First-principles data

compound, space group, case, theory, remark, result
2×1-reconstructed clean Si(001), -, "reaction GeH4(g) → GeH3* + H* (dissociative adsorption) at facing atoms of two dimer rows (bare Si and bare Si), 2.36 nm² cell", r2SCAN+rVV10, "this method missed its lab check on barriers; a state with two lone dangling bonds may have a lower, spin-polarized form", Ea from the adsorbed state 0.02 eV; transition-state energy relative to the separated reactants -0.46 eV; reverse barrier 1.72 eV; overall energy barrier (largest rise from any state to a later one) 0.02 eV
CH3C(O)NCH2 adsorbed on Ni(111), -, -, optB88-vdW//rev-vdW-DF2, the same calculation in rev-vdW-DF2 missed its lab check, Ead (negative = bound) -2.19 eV; formation energy w.r.t. CH4(g) + NH3(g) + H2O(g) + H2(g) 2.64 eV
Al2O3 in non-crystalline form, -, "reaction Al-O + HCl → Al-Cl + H-O of one molecule with one Al-O bond, at one 1.77 Å bond picked for a low transition state, with the attacked Al bonded to 4 O, and the leaving O to 3 Al at angles of 91° and 138° to the bond", r2SCAN on r2SCAN+rVV10 geometries, the same calculation in r2SCAN+rVV10 missed its lab check on reaction energies; a learned potential made the glass; other bonds change too; the search is unsure in glasses with a metal; the molecule falls apart with next to no barrier; the attacked bond doesn't fully break, "ΔrE relative to the infinitely separated molecule and glass, negative if exoergic 0.17 eV"
monoclinic HfO2, P21/c, "interstitial P, with the pure elements as reservoirs", r2SCAN with HSE06 band edges, a lower state may be missing; not checked against measurements, formation energy with the Fermi level at midgap 2.83 eV; most stable charge state with the Fermi level at midgap 3 e
"Al adatom on RhAl(100) (CsCl prototype, Al-terminated)", -, "ideal cut, lowest-energy termination", PBEsol, the same calculation in r2SCAN missed its lab check on pure metals' adatoms; this ideal face wouldn't be stable in equilibrium, "migration barrier 0.80 eV; activation energy Q for diffusion, formation plus migration, at exact stoichiometry and 300 °C 1.17 eV"
reactant complex of the gas-phase reaction Mo(MeCp)(CO)2(NO) + Si(OH)4 → Mo(OSi(OH)3)(CO)2(NO) + MeCpH, -, "singlet; second reactant: a molecular model of a silanol, in a model with no Si-H; surface modeled: silica; MeCpH: 1-methylcyclopentadiene", ωB97M-V//ωB97X-D3(BJ), not checked against measurements, ΔH(298 K) relative to separated reactants -29.9 kJ/mol
Zn(C2H5)2(a) + MoF6(a) → Zn(C2H5)2F(a) + MoF5(a) on a Mo(110) surface, -, -, optB88-vdW//rev-vdW-DF2, "the same calculation in rev-vdW-DF2 missed its lab check; an adsorbed state has a lower form, perhaps behind a barrier; the path may rise further; only an estimate, as no saddle converged; further bonds break past the saddle", "ETS − EIS, with the reactants adsorbed separately as the initial state 0.07 eV"
P substituting for W at the (114)[1-10] symmetric tilt grain boundary in C11b WSi2, -, "substituting for W 0.7 Å from the boundary plane, one solute atom per 0.82 nm²", r²SCAN, not checked against measurements, energy of the segregated solute minus that of the solute on a substitutional site in bulk WSi2 -2.54 eV
"phosphosilicate glass (P/Si molar ratio 0.125, simulated as Si32P4O74)", -, "reaction Si-O + H2 → Si-H + H-O of one molecule with one Si-O bond, at one 1.63 Å bond picked for a low product, with the attacked Si bonded to 4 O, and the leaving O to 2 Si at an angle of 156° to the bond", r2SCAN+rVV10, not checked against measurements; the glass is a bond-switching model, encounter complex energy relative to the infinitely separated molecule and glass 0.23 eV
HfO2/SiO2 dielectric stack on the (001) surface of Si0.75Ge0.25 constrained in plane to the Si lattice constant, -, O atom (bonded to 1 Si at 1.61 Å and 1 Sb at 1.96 Å with an angle of 151°; bonded to the added Sb; 0.1 Å into the amorphous SiO2 from the Si0.75Ge0.25/SiO2 interface at the channel's lower face) at a Si dangling bond (backed by two Ge and one O) with Sb in place of the Si (charge 0; at the Si0.75Ge0.25/SiO2 interface at the channel's lower face) in a stack, PBEsol ΔSCF on HSE06 geometries, atoms' shifts narrowly missed their lab check; one small model of the interface; the alloy is an ordered stand-in, O 1s XPS chemical shift from the mean line inside the amorphous SiO2 on the top face of the channel in the defect-free stack -1.93 eV; initial-state part of the O 1s shift (relative to the mean line inside the amorphous SiO2 on the channel's upper face without the defect) -0.52 eV; final-state (screening) part of the O 1s shift (relative to the mean line inside the amorphous SiO2 on the channel's upper face without the defect) -1.41 eV
hydrogenated amorphous silicon carbonitride (SiCN:H) with 39% H (modelled as Si36N22C28H54), -, "reaction Si-CH3 + H2S → Si-SH + CH4 of one molecule with one Si-CH3 bond, at one 1.87 Å bond picked as typical, with the attacked Si bonded to 1 H and 3 C, and the leaving C to 3 H and 1 Si at angles of 105°, 113° and 114° to the bond", r2SCAN on r2SCAN+rVV10 geometries, the same calculation in r2SCAN+rVV10 missed its lab check on reaction energies; the glass is a bond-switching model, overall reaction energy from the separated molecule and glass to the reacted glass and gaseous by-product (negative if exothermic) -0.81 eV
Ru(0001) (clean surface), -, "reaction CoCp(CO)2 → Co(C5H5)(CO)* + CO* (CoCp(CO)2 = dicarbonyl(cyclopentadienyl)cobalt) at a full inhibitor layer of acetylacetone (enol) (bound by Hacac → C5H7O2* + ½ H2; 2.5 per nm²), 1.57 nm² cell, gas at 10 Pa", transition-state theory on r2SCAN+rVV10, "not checked against measurements; from a constrained structure, not a true saddle; the inhibitors move aside, over an unknown barrier; the top may be a constrained point on the way into the layer; with estimated vibrations", "lg(r_net / s⁻¹) per site, competing pathways excluded, T = 150 °C -4.0; lg(r_net / s⁻¹) per site, competing pathways excluded, T = 250 °C -3.5; lg(r_net / s⁻¹) per site, competing pathways excluded, T = 350 °C -3.1"
"12.5 cat.% Si-doped tetragonal HfO2 (P42/nmc), dopants filling adjacent cation planes in turn normal to the polar-phase b axis", -, "stress-free, Hf28Si4O64 cell", r2SCAN+rVV10, this method missed its lab check, "one third of the trace of the static dielectric tensor at fixed strain 30.1; lowest principal static dielectric constant at constant strain 22.3; median principal value of the static relative permittivity tensor, constant strain 32.1; highest principal static relative permittivity at constant strain 35.9"
"InGaZnO4 (amorphous, quench rate = 3 K/ps)", -, hydroxyl's O at interstitial H (charge +1), r2SCAN ΔSCF, "a learned potential made the glass; without the cell's charged background, about 0.2 eV higher per unit of positive charge; some sites include a lasting rearrangement of the glass", "O 1s core-level binding energy shift relative to the O average in the defect-free film, averaged over the 3 sites bonded to 1 In and 1 Zn 0.98 eV; O 1s core-level binding energy shift relative to the O average in the defect-free film, averaged over the 4 sites bonded to 1 In and 2 Zn 1.30 eV"
cubic iridium (Ir), Fm-3m, "loosely packed step along the [11-2] direction on the (111) facet, unreconstructed, one layer high, from the vicinal (465) surface with terraces 13.6 Å wide, for the Ir atom with 8 neighbours within 3.25 Å", PBEsol, -, outward relaxation perpendicular to the vicinal surface relative to the bulk-terminated position -0.11 Å; average bond length change relative to bulk -1.5 %; occupied d-band center relative to the Fermi level -3.08 eV
"amorphous Si2N2O surface model with NH2, OH and NH groups at respective areal densities of 1.7, 3.4 and 3.4 nm⁻²", -, "reaction N-H* + SiH3Cl → N-SiH3* + HCl, 1.18 nm² cell, gas at 10 Pa", transition-state theory on HSE06-D3(BJ)//r2SCAN+rVV10, r2SCAN+rVV10 missed its lab check on sticking probabilities; its edge-sharing tetrahedra may be unusually reactive; one patch of a glass that a learned potential made; the saddle may be that of another motion; the slab has a lower form, log10[k(250 °C)/s⁻¹] for the adsorbed precursor state reacting 5.3
gas-phase dissociative electron attachment e⁻ + TiCl3(SMe) → TiCl2(SMe)⁻ + Cl, -, -, CCSD(T)//ωB97X-D3(BJ), not checked against measurements; some of this molecule's thresholds have a large triples correction, 0 K thermochemical threshold energy 2.44 eV
α-cristobalite SiO2(101) with 4.9 single silanols per nm², -, "reaction O-SiMe3* + SiH(NMe2)3 → O-SiH(NMe2)2* + SiMe3(NMe2) (inhibitor's displacement; following O-H* + SiMe3(NMe2) → O-SiMe3* + HNMe2; the grafted Si is bonded to one O of the surface), 1.63 nm² cell", RPBE//r2SCAN+rVV10, not checked against measurements, "precursor-state adsorption energy before reaction (negative = bound) 0.46 eV; ΔE_rxn from the separated reactants to the separated products 0.24 eV; energy change from the separated reactants to the separated products, at the energetically preferred site found 0.02 eV; ΔE_rxn from the separated reactants to the adsorbed products, prior to desorption 0.49 eV; desorption energy of the gas-phase product -0.25 eV"
CN adsorbed on Al-terminated θ-CuAl2(001), -, 1.46 nm² cell, rev-vdW-DF2, "the surface itself rearranges; at best metastable in rev-vdW-DF2; lies above a mixture of thinner and denser layers in rev-vdW-DF2; may be far too high, as forms that rebuild the surface were set aside", φ (coverage 11.6 nm⁻²) 7.51 eV; average Bader charge per adsorbate at a coverage of 11.6 nm⁻² -1.33 e
L12 VRh3, -, "(111) top surface, current in that plane and perpendicular to [10-1], single crystal with fully diffuse surfaces", r2SCAN + a Boltzmann size-effect model, not checked against measurements; its bulk resistivity comes from a calculation that missed its lab check, "295 K resistivity of a square nanowire, 5 nm × 5 nm cross-section 27.8 μΩ·cm; 295 K resistivity of a square nanowire, 10 nm × 10 nm cross-section 19.1 μΩ·cm; 295 K resistivity of a square nanowire, 20 nm × 20 nm cross-section 14.6 μΩ·cm"
cyclo[CH(SiI)CHCHCHCH]* dissociation to (Cp)* and SiI* over the Si-terminated hexagonal MoSi2(10-11) surface, -, -, harmonic transition-state theory on rev-vdW-DF2, this method missed its lab check on barriers; the surface itself rearranges, "log10 of the forward rate constant in s⁻¹ at 200 °C 3.3; log10 of the forward rate constant in s⁻¹ at 300 °C 5.1; log10 of the forward rate constant in s⁻¹ at 400 °C 6.3; log10 of the reverse rate constant in s⁻¹ at 300 °C, per site at unit coverages 7.7"
cubic ruthenium aluminide (RuAl), Pm-3m, "under a constant hydrostatic pressure of 4 GPa, in shear on (110) along [001], other stresses relaxed, stress and strain counted from the hydrostatic state", r²SCAN, "not checked against measurements; run without spin, though a magnetic state lies lower at the highest stress; approximate; only a few wavevectors were tested", critical true stress σc (phonon instability occurs first) 19.1 GPa; engineering shear strain at the onset of instability 18.3 %
gas-phase ion-pair process e⁻ + InH2(OH) → InH2⁺ + OH⁻ + e⁻, -, -, CCSD(T)//ωB97X-D3(BJ), not checked against measurements, 0 K thermochemical threshold energy 8.89 eV
bare Co(0001) slab, -, "Cl atom (bonded to 3 Co of the surface; one of 2 alike) of reacted BCl3 (split into BCl (on Co) and 2 × Cl (on Co)), coverage 1.19 per nm²", PBEsol ΔSCF on r2SCAN+rVV10 geometries, "its lab check passed, but had no case like this; other products may be lower", binding energy Eb of the chlorine 2p3/2 level with respect to the Fermi energy after calibration to one experimental line 198.70 eV
3-layer stack of GaSe in AbbA CaaC AbbA stacking, -, "sites lettered from the bottom, anions in capitals", r2SCAN+rVV10, -, cell parameter a (kept at the isolated-layer value) 3.751 Å
gas-phase reaction [SiCl2]2 → 2 SiCl2, -, -, a collision-limit estimate on PBE0-D3(BJ), not checked against measurements, "maximum possible log10 k∞ at 200 °C, k∞ in s⁻¹ 6.1; maximum possible log10 k∞ at 300 °C, k∞ in s⁻¹ 8.2; maximum possible log10 k∞ at 400 °C, k∞ in s⁻¹ 9.6"
fluorosilicate glass (SiOF) with 7% F (modelled as Si36F8O68), -, "reaction Si-O + HCl → Si-Cl + H-O of one molecule with one Si-O bond, at one 1.62 Å bond picked for a low product, with the attacked Si bonded to 1 F and 3 O, and the leaving O to 2 Si at an angle of 135° to the bond, with the molecule beside it, before it reacts", r2SCAN+rVV10, the glass is a bond-switching model, Bader charge on Si at the site of attack 3.28 e; leaving O Bader charge -1.63 e; net Bader charge on the reacting molecule's Cl -0.30 e; q_Bader(transferred H) 0.32 e
3C-silicon carbide, -, "Cl-on-C substitution, charge +3", r²SCAN, -, Cl–Si distance to the 4 nearest Si neighbors 2.29 Å; Cl–Si bond-stretching stiffness for each of the 4 Si atoms closest to Cl 2.5 eV/Å²
isolated system of two neutral chlorine atoms, -, "lowest electronic state found, the interaction energy over the bare nuclei's repulsion", scalar-relativistic r2SCAN, not checked against measurements, screening function of the repulsive pair potential at 0.45 Å 0.102; screening function of the repulsive pair potential at 0.5 Å 0.0846; screening function of the repulsive pair potential at 0.6 Å 0.0616; screening function of the repulsive pair potential at 0.7 Å 0.0469; screening function of the repulsive pair potential at 0.8 Å 0.0361; screening function of the repulsive pair potential at 0.9 Å 0.0266
gaseous In(allyl)3⁺, -, "doublet, cation of: tris(allyl)indium", ωB97X-D3(BJ), -, shortest In–C bond length (central atom to ligand) 2.120 Å; longest centre–ligand distance r_max(In–C) 4.015 Å; smallest allyl-In-allyl angle 79 degrees; largest allyl-In-allyl angle 157 degrees
bare TiN (100) substrate, -, "C atom (bonded to O and 2 C, and to Ti of the surface) of intact adsorbed acetone, coverage 0.86 per nm²", PBEsol ΔSCF on r2SCAN+rVV10 geometries, not checked against measurements, "core-level C 1s binding-energy shift (relative to C bonded to O and 2 C in gaseous acetone, after adding the adsorbate-free surface's work function) -5.98 eV"
gas-phase reaction [B(SiMe3)3]2 → 2 B(SiMe3)3, -, -, r2SCAN-D4//PBE0-D3(BJ), "not checked against measurements; a species has a lower, rearranged form; the dimer is a loose pair", enthalpy of dissociation at 298 K 53.3 kJ/mol